DFT results

[transition-state theory on rev-vdW-DF2//r2SCAN+rVV10] a-Al2O3 slab with 7.2 surface OH per nm², reaction O-H* + MoCl5 → O-MoCl4* + HCl at a full inhibitor layer of butylsilane (bound by SiH3(nBu) + H* → SiC4H11* + H2; 2.7 per nm²), 1.11 nm² surface unit cell, gas-phase pressure of 10 Pa (remark: not checked against measurements; an unconfirmed saddle; one patch of a glass that a learned potential made; the slab has a lower form; with estimated vibrations): log10 of the rate constant from the adsorbed state in s⁻¹ at 400 °C = 3.7